Task: estimate the r²SCAN ΔSCF on r²SCAN+rVV10 geometries result for a Hf atom (bonded to 4 Cl, and to C of the surface) of intact adsorbed HfCl4 on 4H-SiC (11$\bar{2}$0), clean (coverage 0.93 per nm²) (remark: not checked against measurements; less sure for a transition metal in a compound).
Answer: initial-state component of the Hf 4f7/2 binding energy shift with respect to Hf coordinated by 4 Cl atoms in gaseous HfCl$_4$ 0.25 eV